Computed values

BCTi2 (P2_1/m, #11), (100) surface, film thickness 8.7 Å by GGA-PBEsol → surface formation energy 1.87 J/m^2